Computed values

| Compound | Symmetry | System | Functional | Remark | Result |
|---|---|---|---|---|---|
| 1T-titanium(IV) selenide | P$\bar{3}$m1, No. 164 | 2D slab, 3 layers | LDA | - | N(E) within ~0.2 eV of E$_{F}$ 0.312 states/eV per atom |
| orthorhombic NbWO$_{4}$ | Cmmm, No. 65 | - | PBEsol | - | N(E) within ~0.2 eV of E$_{F}$ 0.472 states/eV per atom |
| Rh | Fm-3m | (111) surface, 10.9 Å film | PBEsol | - | N(E) within ~0.2 eV of E$_{F}$ 1.532 states/eV per atom |
| hexagonal MoHfN$_{2}$ | P$\bar{6}$m2, No. 187 | (11$\bar{2}$0) surface plane, 7.3 Å film | r2SCAN | - | N(E) within ~0.2 eV of E$_{F}$ 0.327 states/eV per atom |
| L21 InMnNi$_{2}$ | - | (110) surface plane, 4.3 Å film | PBE | - | N(E) within ~0.2 eV of E$_{F}$ 0.669 states/eV per atom; degree of spin polarisation around E$_{F}$ -15.15 % |
| rhombohedral Al$_{2}$NP | R$\bar{3}$m, No. 166 | - | r2SCAN | - | N(E) within ~0.2 eV of E$_{F}$ 0.176 states/eV per atom; Fermi velocity averaged over the Fermi surface 8.213 10⁵ m/s |
| CsCl-type iron monoaluminide | - | (110) surface plane, 8.0 Å film | PBE | - | N(E) within ~0.2 eV of E$_{F}$ 0.914 states/eV per atom; degree of spin polarisation around E$_{F}$ -54.66 %; maximum atom-resolved spin moment 2.031 μB |
| tetragonal Al$_{3}$Cu | P4/mmm, No. 123 | (110) surface plane, 7.9 Å film | PBE | doubtful: the k-mesh, or the interpolation on it, may be too coarse | N(E) within ~0.2 eV of E$_{F}$ 0.424 states/eV per atom |
| monoclinic NbVSe$_{4}$ | P2/m, No. 10 | 2D slab, 1 layer | vdW-DF-cx | doubtful: the k-mesh, or the interpolation on it, may be too coarse | N(E) within ~0.2 eV of E$_{F}$ 0.493 states/eV per atom; degree of spin polarisation around E$_{F}$ 1.26 % |
| Ta2NbC3 | I4/mmm | (001) surface, 13.4 Å film | PBEsol | - | N(E) within ~0.2 eV of E$_{F}$ 0.292 states/eV per atom |
| tetragonal Cu$_{2}$Co | I4/mmm, No. 139 | (001) surface plane, 5.6 Å film | RPBE | - | N(E) within ~0.2 eV of E$_{F}$ 0.865 states/eV per atom; degree of spin polarisation around E$_{F}$ -59.63 %; maximum atom-resolved spin moment 1.689 μB |
| trigonal CV$_{2}$ | P$\bar{3}$m1, No. 164 | (10$\bar{1}$0) surface plane, 7.5 Å film | PBEsol | - | N(E) within ~0.2 eV of E$_{F}$ 1.051 states/eV per atom |
| AlPb | C2/m | (100) surface, 15.8 Å film | BLYP | - | N(E) within ~0.2 eV of E$_{F}$ 0.480 states/eV per atom |
| orthorhombic VScGe$_{2}$Si$_{2}$ | Amm2, No. 38 | - | PBE | - | N(E) within ~0.2 eV of E$_{F}$ 0.311 states/eV per atom |
| cubic AlOs$_{2}$Ta | Fm$\bar{3}$m, No. 225 | (110) surface plane, 6.5 Å film | PBE | - | N(E) within ~0.2 eV of E$_{F}$ 0.819 states/eV per atom |
| TiCrO4 | Cmmm | - | PBE | - | N(E) within ~0.2 eV of E$_{F}$ 0.278 states/eV per atom; degree of spin polarisation around E$_{F}$ 100 %; maximum atom-resolved spin moment 2.062 μB |
| Nb5CN4 | I4/m | (110) surface, 9.9 Å film | PBE | - | N(E) within ~0.2 eV of E$_{F}$ 0.435 states/eV per atom |
| tetragonal SnCuAg | I4/mmm, No. 139 | - | PBEsol | - | N(E) within ~0.2 eV of E$_{F}$ 0.320 states/eV per atom; shear modulus (VRH average) 19.46 GPa; aggregate Young's modulus Y (VRH) 54.47 GPa; C11 122.9 GPa; C12 54.51 GPa; C13 78.23 GPa |
| tetragonal Pt$_{2}$LaSi$_{2}$ | P4/nmm, No. 129 | (110) surface plane, 8.5 Å film | PBEsol | - | N(E) within ~0.2 eV of E$_{F}$ 0.328 states/eV per atom |
| hexagonal NbZrN$_{2}$ | P$\bar{6}$m2, No. 187 | - | r2SCAN+rVV10 | - | N(E) within ~0.2 eV of E$_{F}$ 0.385 states/eV per atom; Fermi velocity averaged over the Fermi surface 4.225 10⁵ m/s |
| delta-tungsten mononitride | - | - | r2SCAN | - | N(E) within ~0.2 eV of E$_{F}$ 0.489 states/eV per atom; Fermi velocity averaged over the Fermi surface 7.403 10⁵ m/s |
| beta-nickel monoaluminide | - | (110) surface plane, 6.1 Å film | PBEsol | - | N(E) within ~0.2 eV of E$_{F}$ 0.488 states/eV per atom |
| monoclinic PtZrS$_{2}$Te$_{2}$ | Pm, No. 6 | - | LDA | - | N(E) within ~0.2 eV of E$_{F}$ 0.210 states/eV per atom |
| orthorhombic NiPtSi$_{2}$ | Pmn2$_{1}$, No. 31 | (100) surface plane, 7.0 Å film | PBE | - | N(E) within ~0.2 eV of E$_{F}$ 0.440 states/eV per atom |